Computed values

- Hf2Fe3Ir [P63/mmc, #194]: DFT (r2SCAN) average interband contribution to Im(ε) in the 800–2500 nm range 52
- LiB13C2 [Imma]: DFT (r2SCAN) G 87.5 GPa, elastic modulus (E) 230 GPa, Poisson coefficient 0.31, ρ 2.32 g cm⁻³, hydrostatic bulk modulus 206 GPa, universal anisotropy factor A_U 14
- Y8IrCu2 [C2/m, #12]: DFT (r2SCAN) magnetic moment 0.06 Bohr magnetons per atom
- SrIrGeSi2 [I4mm, #107]: DFT (r2SCAN) ⟨q_Bader⟩(Sr) 1.37 e, ⟨q_Bader⟩(Ir) -1.99 e, ⟨q_Bader⟩(Ge) -0.43 e, ⟨q_Bader⟩(Si) 0.52 e